{"compound": "alpha-GeSe", "system": "gallium dopant on a germanium site", "method": "r2SCAN+rVV10 with HSE06 band edges", "remark": "a charge may not be stable; this method missed its lab check on levels", "ZPL of the conduction-band-to-defect transition (initial charge state 0) [eV]": 0.91, "relaxation energy E_rel (electron capture, initial charge 0) [eV]": 0.34, "mean phonon energy Eph for capture of an electron by the 0 charge state [meV]": 21, "lower-bound Huang-Rhys factor for capture of an electron by the defect with charge 0": 16.1, "classical barrier for nonradiative electron capture in the 0 charge state [eV]": 0.24, "PL band width W(300 K) for electron capture by the 0 state [eV]": 0.32}
{"compound": "ordered Hf₀.₅Zr₀.₅O₂", "space_group": "P-1", "system": "interstitial boron atom, alloy with an ordered atomic arrangement", "method": "r2SCAN with HSE06 band edges", "remark": "a lower state may be missing", "max. stable charge state q [e]": 3, "lowest stable charge state q [e]": -1}
{"compound": "surface step MoHO₂Cl* + H* → MoO₂Cl* + H₂* on the (110) face of molybdenum", "method": "rev-vdW-DF2", "remark": "this method missed its lab check", "activation barrier from reactants adsorbed at infinite separation [eV]": 1.24}
{"compound": "O-precovered Ru(0001) (0.25 ML, hcp sites, 2×2)", "system": "surface Ru atom (bonded to 12 Ru; 3.2 Å below the surface's top heavy atom; one of 16 alike)", "method": "r2SCAN+rVV10", "smallest bond length d(Ru–Ru) [angstrom]": 2.55, "maximum Ru–Ru bond length [angstrom]": 2.75}
{"compound": "Al,Ga-codoped polar orthorhombic (Pca2_1) ZrO₂ with Al on 6.25% and Ga on 6.25% of the cation sites and compensating vacancies on 3.12% of the O sites", "system": "0 GPa, Zr₂₈Al₂Ga₂O₆₂ quasirandom supercell, single configuration", "method": "r2SCAN+rVV10", "remark": "the polar phase is strongly distorted", "effective coordination number of oxygen": 3.1, "mean interatomic distance from O to its bonded neighbors [angstrom]": 2.096}
{"compound": "gaseous CHFI⁻", "system": "anion of: fluoroiodomethyl radical", "method": "ωB97M-V//ωB97X-D3(BJ)", "lowest-energy spin multiplicity": 1}
{"compound": "dimerized (100) surface of Si₀.₅Ge₀.₅ with (2×1) periodicity and one hydrogen atom adsorbed on each dimer atom", "system": "O atom (in C2H5O; bonded to C, and to Si of the surface) of reacted MeCHO (turned into C2H5O (with H from the slab, on Si)), surface coverage 0.82 nm⁻²", "method": "r2SCAN ΔSCF on r2SCAN+rVV10 geometries", "remark": "not checked against measurements; one random arrangement of the alloy; other products may be lower", "core-level O 1s binding-energy shift (relative to O bonded to C in gaseous MeCHO) [eV]": -2.23, "initial-state part of the O 1s shift (relative to O bonded to C in gaseous MeCHO) [eV]": 0.33, "final-state (screening) part of the O 1s shift (relative to O bonded to C in gaseous MeCHO) [eV]": -2.56}
{"compound": "isolated Se⁰–Os⁰ atom pair", "system": "lowest-energy state found, zero impact parameter, as a function of c.m. collision energy", "method": "scalar-relativistic r2SCAN", "remark": "not checked against measurements; lacks spin-orbit coupling, which matters here", "closest-approach distance at 1 eV [angstrom]": 1.746, "closest-approach distance at 3 eV [angstrom]": 1.690, "closest-approach distance at 10 eV [angstrom]": 1.564, "closest-approach distance at 30 eV [angstrom]": 1.386, "closest-approach distance at 100 eV [angstrom]": 1.148}
{"compound": "fluorine substituting for oxygen in amorphous InGaZnO₄", "system": "O position, pre-defect bond distances (Å): 1.86 (Ga), 2.17 (In), 2.18 (Zn), 2.19 (Zn)", "method": "hybrid DFT (HSE06)", "remark": "a learned potential made the glass; not checked against measurements; one site in one model", "energy of the oxygen vacancy filling reaction with half a molecule of F₂ (defect charge 0 unfilled and +1 filled, Fermi level at the conduction band minimum, negative if favoured) [eV]": -4.39, "energy of the oxygen vacancy filling reaction with half a molecule of F₂ (defect charge +2 unfilled and +1 filled, Fermi level at the conduction band minimum, negative if favoured) [eV]": -4.45}
{"compound": "isolated He⁰–V⁰ atom pair", "system": "different orbitals for different spins, lowest state found", "method": "scalar-relativistic r2SCAN", "N↑ − N↓ at 1.3 Å separation": 5, "N↑ − N↓ at 1.4 Å separation": 5, "N↑ − N↓ at 1.5 Å separation": 5, "N↑ − N↓ at 1.6 Å separation": 5, "N↑ − N↓ at 1.8 Å separation": 5, "N↑ − N↓ at 2 Å separation": 5}
{"compound": "the gas-phase reaction GaH2(OEt) → GaH + EtOH", "method": "CCSD(T)//PBE0-D3(BJ)", "remark": "not checked against measurements", "reaction enthalpy change, ΔH_rxn (298 K) [kJ/mol]": 125.1}
{"compound": "amorphous InGaZnO with metal composition In:Ga:Zn = 2:2:1 in atomic ratio", "method": "DFT (r2SCAN)", "remark": "a learned potential made the glass", "share of linked metal-oxygen polyhedra that share a corner [%]": 80, "share of linked metal-oxygen polyhedra that share an edge [%]": 19, "share of linked metal-oxygen polyhedra that share a face [%]": 0}
{"compound": "diamond cubic Si", "system": "tin on a lattice site neighboring an interstitial carbon atom, charge -1, spin 1/2, about Cs symmetry, nucleus: Si with 1 C at 1.76 Å and 2 Si at 2.29 Å, with the most spin", "method": "hybrid DFT (HSE06)", "remark": "probably depends on the cell's size; the isotropic part lacks core polarization", "smallest-magnitude principal value of the ²⁹Si hyperfine tensor [MHz]": -109, "²⁹Si A-tensor principal component of second-largest magnitude [MHz]": -110, "²⁹Si principal hyperfine coupling constant of largest magnitude [MHz]": -217}
{"compound": "In-Ga-Zn oxide (amorphous, 1:3:6 metal atomic ratio)", "system": "Ga atom (bonded to 4 O; 3.57 Å from the defect) at interstitial H (charge +1; as a hydroxyl; nearest metals Zn at 2.4 Å, Ga at 2.5 Å, Zn at 2.6 Å, Zn at 2.8 Å and Zn at 2.9 Å)", "method": "LAK on r2SCAN geometries", "remark": "such values missed their lab check; a learned potential made the glass", "C_Q(⁷¹Ga) [MHz]": 19.4}
{"compound": "amorphous Si3N4 with 4.3 NH2 and 4.3 NH per nm²", "system": "reaction NH2* + BuCCH → C6H9* + NH3 (BuCCH = 1-hexyne), 1.16 nm² cell", "method": "r2SCAN+rVV10", "remark": "not checked against measurements; its edge-sharing tetrahedra may be unusually reactive; one patch of a glass that a learned potential made; the slab has a lower form", "energy of the adsorbed products relative to the separated reactants [eV]": -0.35, "reaction energy including product desorption, relative to the separated reactants [eV]": 0.01, "energy required to desorb the gaseous product [eV]": 0.36}
{"compound": "Mg-substituted TiO₂ in the brookite phase (1 Mg replacing Ti, 1 O vacancy, 8-f.u. cell)", "system": "most stable configuration found, fully relaxed cell", "method": "HSE06 on r2SCAN+rVV10 geometries", "remark": "the same calculation in r2SCAN+rVV10 missed its lab check; these methods wrongly put other TiO2 phases below rutile; the brookite cell's phonons weren't tested", "E_rel (rutile reference) [meV per formula unit]": -66.2}